Q: What does rev-vdW-DF2 on r2SCAN+rVV10 geometries give for one triplet O2 molecule in HfAl₂O₅ glass (at one cell's lowest site, centred 2.19 Å from the nearest atom of the undisturbed glass, closest contact O to O 2.51 Å) (remark: not checked against measurements; a learned potential made the glass; the search can miss sites where the gas takes an electron or reacts)?
A: The solution energy (relative to the free gas, negative if bound) is 0.75 eV.

Task: estimate the HISS result for Mo incorporated on the Al sublattice (Mo(Al)) in wurtzite aluminum nitride in P6₃mc, no. 186 (net spin 0 μB at charge +3 and 1 μB at charge +2) (remark: this method missed its lab check).
Answer: (+3/+2) CTL above the VBM 1.20 eV and (+3/+2) CTL below the CBM 5.42 eV

Q: What does r2SCAN meta-GGA give for Y on Al's site next to Zn on Al's site in α-Al2O3 in R-3c (charge -1) (remark: such values missed their lab check, which had only other elements)?
A: The initial-state Al 2p core-level binding energy shift relative to the pristine crystal for an atom 2.7 Å from the defect center is -0.70 eV, the initial-state Al 2p core-level binding energy shift relative to the pristine crystal for an atom 2.8 Å from the defect center is -0.54 eV and the mean initial-state Al 2p binding energy shift of 2 atoms at 3.6 Å from the defect centre, relative to the pristine crystal is -0.41 eV.

Q: What does r2SCAN+rVV10 give for BCl3 adsorbed on bare Ru(10-10) (coverage 1.09 per nm², reacted: split into BCl (on Ru) and 2 × Cl (on Ru), 2 B-Cl bonds opened) (remark: this method missed its lab check; other products may be lower)?
A: The E_ads for reactive adsorption from the gas phase (negative if exothermic) is -4.41 eV.

Q: What does RPBE on r2SCAN geometries give for Sb diffusion by exchange with a vacancy in niobium carbide in Fm3̄m, no. 225 (on Nb's site, paired with a vacancy of Nb) (remark: the same calculation in r2SCAN missed its lab check; the ideal crystal is unstable in this method)?
A: The activation energy for diffusion with a frozen-in vacancy concentration is 4.54 eV.

Q: What does r2SCAN meta-GGA give for an In atom (bonded to 5 O; 3.62 Å from the defect) at an O vacancy holding two H (charge 0; as two H on metals; the missing O was bonded to 2 Ga and 1 Zn; nearest metals Ga at 1.6 Å, Ga at 2.1 Å, Zn at 2.1 Å, Ga at 3.2 Å and In at 3.5 Å) in amorphous multicomponent oxide with In, Ga and Zn cations in a mole ratio of 10:1:1 (remark: not checked against measurements; a learned potential made the glass; includes a lasting rearrangement of the glass; with the core hole its sign may differ)?
A: The initial-state indium 1s core-electron binding energy minus its mean value in the film without defects is 0.13 eV and the change in the atom's initial-state In 1s binding energy on introducing the defect is 0.08 eV.

Q: What does DFT (PBEsol) give for the band of the Zn-O stretch of OH bonded to Zn (mixed with the Zn-O stretch of O bonded to Si and Zn; one mode per cell) at the reacting site before the step Zn-O-H* + HfCl4 → Zn-O-HfCl3* + HCl (earlier: ZnMe2 binds at O-H and loses Me as CH4, then H2O replaces the grafted group's Me with OH, releasing CH4) on Q³ α-cristobalite SiO₂(101) surface (4.9 SiOH nm⁻²) (1.6 nm² cell)?
A: The mean bond distance of the stretching bonds is 1.808 Å.

Task: estimate the PBEsol on rescaled r2SCAN geometries result for the O-O pair (interstitial O) in Mo in Im-3m (108-site supercell) (remark: not checked against measurements; the interaction reaches far, so further shells and periodic images may matter).
Answer: binding energy Eb in the most energetically favorable arrangement identified (positive values indicate attraction) 0.904 eV

Q: What does PBE0-D3(BJ)//ωB97X-D3(BJ) give for the reaction Cr(CO)₄(NH₃)(g) → Cr(CO)₄(g) + NH₃(g) (remark: not checked against measurements)?
A: The 0 K bond dissociation energy is 1.37 eV.

Q: What does rev-vdW-DF2 give for an ordered monolayer of the amine C6H7N (R-NH2 → RNH2*, R = phenyl) on pristine Ni(111) (3.85 molecules per nm², 2 per cell)?
A: The average number of bonds to the surface is 1 per molecule and the avg. bond length, adsorbate N to substrate Ni is 2.06 Å.

Task: estimate the ωB97M-V/SMD//B3LYP-D4 result for the first transition state in the aqueous cleavage of the W-O bond of WO2(OH)-OWO2OH (a cluster model of WO3) by acetic acid (3 further explicit waters, etchant at 1 mol/L, a path on which the metal first binds the new group; at this point: W-O forms).
Answer: Wiberg bond index of the W–O bond to the leaving group 0.88

Task: estimate the HSE06 on r2SCAN geometries result for an O atom (bonded to 2 In, 1 Ga and 1 Zn; 3.93 Å from the defect) at interstitial H (charge -1; as a hydroxyl; nearest metals Ga at 2.3 Å, In at 2.7 Å, Zn at 2.7 Å, In at 2.9 Å and In at 3.0 Å) in amorphous multicomponent oxide with In, Ga and Zn cations in a mole ratio of 2:1:3 (remark: such values missed their lab check; a learned potential made the glass; the structure isn't a minimum in HSE06; it may ionize in a larger cell; metals trap two of the electrons, and in HSE06 such forms are almost never as stable as charge +1).
Answer: ¹⁷O C_Q -2.09 MHz

Q: What does HSE06 on r2SCAN geometries give for a Ga atom (bonded to 4 O; 2.31 Å from the defect) at an O vacancy with one H 2.1 Å away (charge -1; as H on metal; the missing O was bonded to 3 Ga; the metals nearest to the vacant site are Ga at 1.4 Å, Ga at 1.6 Å, Ga at 2.2 Å, Ga at 3.2 Å and Ga at 3.6 Å) in Ga₂O₃ in the amorphous phase (remark: such values missed their lab check; a learned potential made the glass; metals trap two of the electrons)?
A: The gallium-71 quadrupolar coupling C_Q is -18.0 MHz.

Task: estimate the binary-encounter-Bethe (BEB) theory on G0W0 levels//ωB97X-D3(BJ) result for gaseous HfCl3(NCO) (name: trichloro(isocyanato)hafnium) (remark: not checked against measurements).
Answer: total ionization cross section at an incident electron energy of 100 eV 17.6 Å², total ionization cross section at an incident electron energy of 200 eV 14.1 Å², total ionization cross section at an incident electron energy of 500 eV 8.29 Å² and total ionization cross section at an incident electron energy of 1000 eV 5.04 Å²

Q: What does rev-vdW-DF2 give for the band of the antisymmetric deformation of CH3 bonded to N (12 modes per cell) at the reacting site after the step N-H* + Hf(NMe2)4 → N-Hf(NMe2)3* + HNMe2 on β-Si₃N₄(101̄0) covered with NH₂ (4.5 nm⁻²) and NH (4.5 nm⁻²) (1.3 nm² cell) (remark: not checked against measurements; the product may have lower forms)?
A: The absolute IR intensity A per cell (E-field perpendicular to the surface) is 14 km/mol.

Q: What does PW6B95-D3(BJ)//ωB97X-D3(BJ) give for the vapor-phase conversion of RhCl(PF₃) into RhHClF(PF₃) via HF oxidative addition (remark: the same calculation in ωB97M-V missed its lab check on transition metals' reaction enthalpies)?
A: The ΔH_rxn at 298 K is -33.7 kJ/mol.